First-principles data

Crystal	Case	Theory	Remark	Result
a free-standing (100) film of 8 cation layers cut from rock salt (Fm-3m) MgO	2×2 cell, with 4 HF taken up on each face per 35 Å² cell	r2SCAN+rVV10	not checked against measurements; it may have no barrier to the lower form; sensitive to the arrangement of H; only metastable	mean bond length of F bound to 1 cation (at the face with the higher vacuum level) 1.85 Å; mean Bader charge of F bound to 1 cation (at the face with the higher vacuum level) -0.84 e; mean cation–F bond length for 5-coordinate F on the higher-vacuum-level side 2.17 Å; mean Bader charge qB of fluorine with 5 cation neighbours at the face where the vacuum level is higher -0.91 e; mean cation–O bond length for 5-coordinate O on the higher-vacuum-level side 2.01 Å; mean Bader charge qB of oxygen with 5 cation neighbours at the face where the vacuum level is higher -1.63 e
zinc blende Al0.67Sc0.33N doped with 16.7% B on the cation sites	stress-free, one quasi-random Al24Sc16B8N48 cell	LDA	not checked against measurements	cell parameter a 4.417 Å
amorphous InGaZnO4 (a-InGaZnO4)	In atom (with a share of the trapped electrons; neighbours O at 2.18, 2.22, 2.25, 2.25 and 2.34 Å; nearest metal In at 3.04 Å; 5.46 Å from the defect) at interstitial H (charge -1; as a hydroxyl; nearest metals Zn at 2.6 Å, Zn at 2.7 Å, In at 2.7 Å, In at 2.9 Å and Zn at 3.4 Å)	r2SCAN	such values missed their lab check, which had only other elements; a learned potential made the glass; it may ionize in a larger cell; metals trap two of the electrons, and in HSE06 such forms are almost never as stable as charge +1	¹¹⁵In NQCC (C_Q) 157 MHz; EFG asymmetry parameter η 0.23
non-crystalline SiO2 with 4.1 surface OH groups per square nanometer	reaction O-H* + Ti(NMe2)4 → O-Ti(NMe2)3* + HNMe2 (Ti(NMe2)4 = tetrakis(dimethylamido)titanium), 1.45 nm² cell	ωB97M-V//r2SCAN+rVV10	r2SCAN+rVV10 missed its lab check on barriers; a higher saddle may lie on the way; an unconfirmed saddle; one patch of a glass that a learned potential made; the saddle may be that of another motion; the slab has a lower form	energy of the transition state with respect to the separated reactants -1.34 eV; largest Ea from a path minimum 0.01 eV